| compound | symmetry | method | result |
|---|---|---|---|
| LiSb₂F₇ | Pnma | r2SCAN+rVV10 | one-dimensional rms displacement of Li atoms at 0 K 0.085 angstrom; one-dimensional rms displacement of Sb atoms at 0 K 0.039 angstrom; one-dimensional rms displacement of F atoms at 0 K 0.071 angstrom |
| RhPTe | P2₁3 | DFT-r2SCAN | one-dimensional rms displacement of Rh atoms at 0 K 0.031 angstrom; one-dimensional rms displacement of P atoms at 0 K 0.043 angstrom; one-dimensional rms displacement of Te atoms at 0 K 0.031 angstrom |
| ErNaS₂ | R-3m | DFT-r2SCAN | one-dimensional rms displacement of Na atoms at 0 K 0.071 angstrom; one-dimensional rms displacement of Er atoms at 0 K 0.034 angstrom; one-dimensional rms displacement of S atoms at 0 K 0.050 angstrom |
| AuRb₆I₃Br₂ | C2/m | r2SCAN+rVV10 | one-dimensional rms displacement of Rb atoms at 0 K 0.058 angstrom; one-dimensional rms displacement of Au atoms at 0 K 0.051 angstrom; one-dimensional rms displacement of I atoms at 0 K 0.053 angstrom; one-dimensional rms displacement of Br atoms at 0 K 0.059 angstrom |
| CdAg₂SiS₄ | I-42m | DFT-r2SCAN | one-dimensional rms displacement of Ag atoms at 0 K 0.057 angstrom; one-dimensional rms displacement of Cd atoms at 0 K 0.048 angstrom; one-dimensional rms displacement of Si atoms at 0 K 0.049 angstrom; one-dimensional rms displacement of S atoms at 0 K 0.054 angstrom |
| PdLaSbO₆ | P312 | DFT-r2SCAN | one-dimensional rms displacement of La atoms at 0 K 0.035 angstrom; one-dimensional rms displacement of Pd atoms at 0 K 0.030 angstrom; one-dimensional rms displacement of Sb atoms at 0 K 0.030 angstrom; one-dimensional rms displacement of O atoms at 0 K 0.056 angstrom |
| IrBa₂O₅ | Pnma | DFT-r2SCAN | one-dimensional rms displacement of Ba atoms at 0 K 0.038 angstrom; one-dimensional rms displacement of Ir atoms at 0 K 0.027 angstrom; one-dimensional rms displacement of O atoms at 0 K 0.061 angstrom |
| YTlTe₂ | R-3m | r2SCAN+rVV10 | one-dimensional rms displacement of Tl atoms at 0 K 0.045 angstrom; one-dimensional rms displacement of Y atoms at 0 K 0.042 angstrom; one-dimensional rms displacement of Te atoms at 0 K 0.040 angstrom |